DFT results

According to optB88-vdW//rev-vdW-DF2, the reaction RhO(CH2CHCH2)* → RhO* + CH2CHCH2* on Rh(211) (remark: the same calculation in rev-vdW-DF2 missed its lab check) has an activation barrier from the adsorbed reactant of 0.14 eV.

According to optB88-vdW//rev-vdW-DF2, the reaction Ru(tmm)(CO)3* → Ru(tmm)(CO)2* + CO* on Ru(10-11) (tmm: trimethylenemethane) (remark: the same calculation in rev-vdW-DF2 missed its lab check; the saddle is mainly another motion than the bond's breaking) has an activation barrier from the adsorbed reactant of 0.14 eV and an energy of the transition state relative to the gas-phase reactant of -3.87 eV.

According to RPBE//rev-vdW-DF2, the elementary step MoO2Cl2* → MoOCl2* + O* on H-covered Mo(110) with 10.7 preadsorbed H atoms per nm² (1.12 nm² cell) (remark: the layer rearranges into a higher form than its reference, and a lower one may exist; it may split as it lands) has an activation barrier from the adsorbed reactant of 0.04 eV.

At the r2SCAN+rVV10//rev-vdW-DF2 level, the reaction cyclo[CH(SiH2)CHCHCHCH]* → cyclo[CH(SiH)CHCHCHCH]* + H* on Si-terminated C49-TiSi2(021) (axes a < c < b) (remark: the same calculation in rev-vdW-DF2 missed its lab check; the saddle has no imaginary mode on a rigid slab; the surface itself rearranges; the barrier may be too low, as DFT didn't follow the whole path) shows an activation barrier from the adsorbed reactant of 0.45 eV.

According to optB88-vdW//rev-vdW-DF2, the reaction Ir(MeCp)(cod)* → Ir(cyclo[CCH2CH2CHCHCH2CH2CH])(MeCp)* + H* on Ir(211) (cod: 1,5-cyclooctadiene) (remark: the same calculation in rev-vdW-DF2 missed its lab check) has an activation barrier from the adsorbed reactant of 0.44 eV and an energy of the transition state relative to the gas-phase reactant of -3.81 eV.

At the optB88-vdW//rev-vdW-DF2 level, PO* dissociation to O* and P* on the Al/Ni-terminated NiAl(110) surface (remark: the same calculation in rev-vdW-DF2 missed its lab check) shows an activation barrier from the adsorbed reactant of 0.19 eV.

At the RPBE//rev-vdW-DF2 level, Co(CO)3(NO)* dissociation to Co(CO)3* + NO* on CoSi2(111)-Si (remark: the path may rise further; only an estimate, as no saddle converged; the reactant is unbound in this method, so this means little) shows an activation barrier from the adsorbed reactant of 0.80 eV.

According to optB88-vdW//rev-vdW-DF2, the reaction SiH* → H* + Si* on Sc/Si-terminated ScSi(010) (axes c < a < b) (remark: the same calculation in rev-vdW-DF2 missed its lab check; the program warned about an electronic state) has an activation barrier from the adsorbed reactant of 0.41 eV.